compound & space group & theory & result \\
\hline
Cr2OCl2 & Fddd & r²SCAN+U & electron density-of-states effective mass 6.3 m0; 300 K effective density of conduction-band states N_C 4e+20 cm^-3; ΔE to next CB (same spin) 0.00 eV; m_h* 2.7 m0; m_h* (DOS) 2.6 m0; valence band effective density of states N_v at 300 K 1e+20 cm^-3 \\
CsBeH3 & C2/m, #12 & r2SCAN & electron density-of-states effective mass 2.1 m0; 300 K effective density of conduction-band states N_C 7.7e+19 cm^-3; energy offset of the second conduction band from the first 0.93 eV; m_h* 2.0 m0; m_h* (DOS) 3.2 m0; valence band effective density of states N_v at 300 K 1.4e+20 cm^-3 \\
Cs2PtSe2 & Immm, #71 & r²SCAN+rVV10 & electron density-of-states effective mass 3.2 m0; 300 K effective density of conduction-band states N_C 1.4e+20 cm^-3; energy offset of the second conduction band from the first 1.42 eV; m_h* 1.1 m0; m_h* (DOS) 1.1 m0; valence band effective density of states N_v at 300 K 2.8e+19 cm^-3 \\
HoScS3 & Pnma, #62 & r2SCAN & electron density-of-states effective mass 2.1 m0; 300 K effective density of conduction-band states N_C 7.6e+19 cm^-3; energy offset of the second conduction band from the first 0.00 eV; m_h* 0.64 m0; m_h* (DOS) 0.87 m0; valence band effective density of states N_v at 300 K 2e+19 cm^-3 \\
RbGdSiSe4 & P2_1, #4 & r²SCAN+rVV10 & electron density-of-states effective mass 43 m0; 300 K effective density of conduction-band states N_C 7.1e+21 cm^-3; ΔE to next CB (same spin) 0.00 eV; m_h* 0.92 m0; m_h* (DOS) 2.2 m0; valence band effective density of states N_v at 300 K 8.4e+19 cm^-3 \\
TlLa2IO8 & C2/m, #12 & r2SCAN & electron density-of-states effective mass 0.66 m0; 300 K effective density of conduction-band states N_C 1.3e+19 cm^-3; energy offset of the second conduction band from the first 1.72 eV; m_h* 2.9 m0; m_h* (DOS) 3.3 m0; valence band effective density of states N_v at 300 K 1.5e+20 cm^-3 \\
Cs2Cu2ThSe4 & C2/m & r²SCAN+rVV10 & electron density-of-states effective mass 1.1 m0; 300 K effective density of conduction-band states N_C 2.9e+19 cm^-3; energy offset of the second conduction band from the first 0.95 eV; m_h* 1.1 m0; m_h* (DOS) 2.9 m0; valence band effective density of states N_v at 300 K 1.3e+20 cm^-3 \\
CsCuPSe3 & P2_1/c, #14 & r²SCAN+rVV10 & electron density-of-states effective mass 1.0 m0; 300 K effective density of conduction-band states N_C 2.6e+19 cm^-3; energy offset of the second conduction band from the first 0.10 eV; m_h* 1.6 m0; m_h* (DOS) 1.4 m0; valence band effective density of states N_v at 300 K 4.3e+19 cm^-3 \\
LaTaN3 & C2/m & r2SCAN & electron density-of-states effective mass 1.0 m0; 300 K effective density of conduction-band states N_C 2.5e+19 cm^-3; energy offset of the second conduction band from the first 0.65 eV; m_h* 1.6 m0; m_h* (DOS) 2.8 m0; valence band effective density of states N_v at 300 K 1.2e+20 cm^-3 \\
KZnRhF6 & Imma, #74 & r2SCAN & electron density-of-states effective mass 5.1 m0; 300 K effective density of conduction-band states N_C 2.9e+20 cm^-3; energy offset of the second conduction band from the first 0.72 eV; m_h* 5.4 m0; m_h* (DOS) 10 m0; valence band effective density of states N_v at 300 K 8e+20 cm^-3 \\
C18H9N5 & P-1 & r²SCAN+rVV10 & electron density-of-states effective mass 10 m0; 300 K effective density of conduction-band states N_C 8e+20 cm^-3; energy offset of the second conduction band from the first 0.03 eV; m_h* 16 m0; m_h* (DOS) 9.4 m0; valence band effective density of states N_v at 300 K 7.2e+20 cm^-3 \\
Sr2MnN3 & Cmce, #64 & r2SCAN & electron density-of-states effective mass 1.6 m0; 300 K effective density of conduction-band states N_C 5.2e+19 cm^-3; ΔE to next CB (same spin) 0.02 eV; m_h* 2.0 m0; m_h* (DOS) 3.6 m0; valence band effective density of states N_v at 300 K 1.7e+20 cm^-3 \\